Calculations on Cl on O's site in ZnMo2O7 (P21) (site 2a at 0.25 0.79 0.41, in the growth that favours it most) with r²SCAN with HSE06 band edges yield an E$_{form}$ (E$_{F}$ at midgap) of 1.03 eV.